First-principles data

Compound; Space group; Case; Theory; Remark; Surface formation energy [J/m²]; expt.
rutile (TiO2); -; (0 0 1) surface, 4.4 Å film; LDA; doubtful: it includes the strain energy of another functional's geometry; 2.46; TiO2 (rutile, P42/mnm): mean surface energy 2.2 J/m² (calorimetry)
Pt7Cu5; C2/m, No. 12; (0 1 0) surface, 8.1 Å film; PET-OMat-S (machine-learned potential); -; 1.89; -
HfAuZn4; P6/mmm, No. 191; (11-20) surface, 8.6 Å film; HSE; doubtful: it includes the strain energy of another functional's geometry; 1.28; -
FeBi2F8; C2/m, No. 12; (0 0 1) surface, 8.8 Å film; HISS; doubtful: it includes the strain energy of another functional's geometry; 0.26; -
CsGaBiH; P3m1, No. 156; (11-20) surface, 13.6 Å film; AM05; doubtful: it includes the strain energy of another functional's geometry; 0.30; -
TaCu2Al; P4mm; (110) surface, 8.0 Å film; WC; doubtful: it includes the strain energy of another functional's geometry; 2.31; -
InAl2P2As; I-4m2, No. 119; (1 0 0) surface, 6.0 Å film; r2SCAN+D4; -; 1.03; -
BaIn2Te4; P4/nbm, No. 125; (1 0 0) surface, 12.7 Å film; PET-OMat-S (machine-learned potential); -; 0.14; -
ordered In0.8Ga0.2Te0.6Se0.4; R-3m, No. 166; (11-20) surface, 6.3 Å film; HSE; doubtful: it includes the strain energy of another functional's geometry; 0.22; -
2H-CuAlO2; -; (10-10) surface, 9.9 Å film; PET-OMAD-S (machine-learned potential); -; 1.03; -
HfZr3Nb; P-1; (010) surface, 14.0 Å film; HSE; doubtful: it includes the strain energy of another functional's geometry; 1.75; -
NiPS; P21/c; (100) surface, 11.0 Å film; r²SCAN; -; 0.34; -